Simulation summary

We ran DLPNO-CCSD(T)/CBS//B3LYP-D4 plus ωB97M-V/SMD solvation on acid hydrolysis of the Si-C bond of Si(OH)3-C2H5 by H3O⁺ in water (cluster model of an as-deposited or plasma-treated low-k film) (dissociative mechanism, 3 additional explicit waters, etchant concentration 1 mol/L) (remark: this method missed its lab check; probably too high, as the hydronium must stay beside the bond) and found that its overall free-energy barrier ΔG‡ (25 °C, largest climb from the reactants or any earlier minimum) is 179.3 kJ mol⁻¹ and its log10 of the Eyring rate constant per bond (s⁻¹) at 25 °C and 1 M etchant is -18.6.